We ran r2SCAN on intermetallic Ti20Ga7Sn8 [Cmcm, no. 63] (species: N2) and found that its energy released on N2 uptake is 7.68 eV per molecule and its N2 uptake by weight in the first reaction step is 1.0 %. When KLi2AgP2O7 [P21, no. 4] is calculated with HSE06, the computed lowest direct bandgap is 5.13 eV. When radium copper telluride (RaCu2Te2) [Pnma, no. 62] is calculated with r²SCAN+rVV10, the computed E_gap is 0.79 eV. When Al5Zr16N12 [Pmma] is calculated with r2SCAN, the B0 is 193 GPa. When Sr8Al12SnO24 [Pm-3m] is calculated with r2SCAN, the G-modulus is 44 GPa and the modulus of elasticity is 113 GPa. We ran r2SCAN on intermetallic RuPtZn6 [Fm-3m, no. 225] and found that its G-modulus is 50 GPa and its modulus of elasticity is 134 GPa. When hafnium rhenium nitride (Hf3Re3N) [Fd-3m, no. 227] is calculated with PBEsol, the atomic volume is 15.7 Å^3/atom. When a neutral oxygen vacancy defect in SrLa3Sc2Ir2O12 [P1, no. 1] (O-rich limit) is calculated with r2SCAN, the formation enthalpy is 4.20 eV. We ran r²SCAN+rVV10 on barium gold oxide (Ba2AuO3) [Cmcm, no. 63] and found that its crystal density is 7.90 g cm⁻³, its signed distance to the hull of all other phases (positive above) is -11 meV per atom and its cohesive energy per atom is 4.93 eV atom⁻¹. We ran r2SCAN on intermetallic Sr5CuIn2 [Ima2, no. 46] and found that its magnetic moment per atom is 0.03 μ_B/atom. When tantalum molybdenum silicide (Ta2MoSi) [P42/n, no. 86] is calculated with r2SCAN, the signed distance to the hull of all other phases (positive above) is 107 meV per atom and the density of states at the Fermi energy is 0.45 per eV per atom. We ran HSE06 on magnesium tin sulfide (Mg2SnS4) [Fd-3m, no. 227] and found that its computed lowest direct bandgap is 1.52 eV. In experiments on Mg2SnS4 (orthorhombic, Pnma), the band gap is 2.05 eV (approximate).